Formula  System  Theory  Ionisation energy [eV]
InSiS₃  free-standing 2D crystal  DFT (r2SCAN)  6.25